First-principles data

* zinc-blende SiGe [F-43m, no. 216], technetium substituting for silicon (Tc_Si), atomically ordered alloy, global-minimum geometry for each charge state q: DFT-r2SCAN (remark: not checked against measurements) lowest eigenvalue of the elastic dipole tensor in charge state 0 (positive for lattice expansion) 1.0 eV, intermediate eigenvalue of the elastic dipole tensor in charge state 0 (positive for lattice expansion) 1.0 eV, largest eigenvalue of the defect force-dipole tensor at charge 0 (positive when the defect expands the lattice) 2.2 eV
* cubic calcium fluoride [Fm-3m, no. 225], sodium–lanthanum complex (Na_Ca–La_Ca), ground-state configuration in each charge state: DFT-HSE06 (remark: the supercell may bias an open shell's anisotropy; not checked against measurements) minimum eigenvalue of the elastic dipole tensor P(q = +1), electron chemical potential at the VBM (positive for a defect that expands the host) 4.1 eV, intermediate principal value of the elastic dipole tensor (positive = expansive) for charge state +1, Fermi level at the VBM 7.9 eV, highest elastic dipole principal value for the defect with charge +1, Fermi level at the top of the valence band (expansion positive) 8.1 eV
* diamond cubic silicon [Fd-3m, no. 227], oxygen–selenium complex (O_i–Se_Si), ground-state configuration in each charge state: DD-r2SCAN minimum eigenvalue of the elastic dipole tensor P(q = +2), electron chemical potential at the VBM (positive for a defect that expands the host) 5.3 eV, intermediate principal value of the elastic dipole tensor (positive = expansive) for charge state +2, Fermi level at the VBM 5.9 eV, highest elastic dipole principal value for the defect with charge +2, Fermi level at the top of the valence band (expansion positive) 19.9 eV
* argutite (germanium dioxide), silicon–gallium complex (Si_Ge–Ga_Ge), ground-state configuration in each charge state: HSEsol (remark: not checked against measurements) minimum eigenvalue of the elastic dipole tensor P(q = -1), electron chemical potential at the VBM (positive for a defect that expands the host) -4.5 eV, intermediate principal value of the elastic dipole tensor (positive = expansive) for charge state -1, Fermi level at the VBM -4.0 eV, highest elastic dipole principal value for the defect with charge -1, Fermi level at the top of the valence band (expansion positive) -0.1 eV